First-principles data

Task: estimate the rev-vdW-DF2 with HSE06 band edges result for Zn-site Ba in zinc-blende ZnS (with the pure elements as reservoirs) (remark: not converged with the cell's size; not checked against measurements).
Answer: ΔH_f (E_F = E_VBM + E_g/2) -0.41 eV and favoured charge state with the Fermi energy at the middle of the band gap 0.00 e